compound & space group & method & remark & enthalpy of mixing ΔH$_{mix}$ from the F$\bar{4}$3m end members ZnTe and PbTe [meV atom⁻¹] \\
\hline
PbTe$_{2}$Zn & P$\bar{4}$m2, #115 & TM & doubtful: the cell and its end members may not have kept one structure & 60.43 \\
PbTe$_{4}$Zn$_{3}$ & P$\bar{4}$3m, #215 & TM & - & 89.58 \\